{"formula": "CaTlSbCl6", "sg": "P312", "case": "neutral Kr interstitial, 27-atom cell, from the pure elements", "xc": "HSE", "remark": "doubtful: it includes the strain energy of another functional's geometry", "formation energy E_f [eV]": 0.98}
{"formula": "Te₂Zr", "sg": "No. 186", "case": "2D sheet, 3L", "xc": "SOGGA", "remark": "doubtful: the result may have an error that comes from the set-up or the analysis", "electron work function [eV]": 4.89}
{"formula": "Ge₄Si₃", "sg": "No. 12", "xc": "MACE-MPA-0 (machine-learned potential)", "V/N [Å^3/atom]": 21.9}
{"formula": "Cd₃Mg₂S₅", "sg": "No. 160", "xc": "r²SCAN", "cell length a [angstrom]": 4.097, "cell length c [angstrom]": 50.13}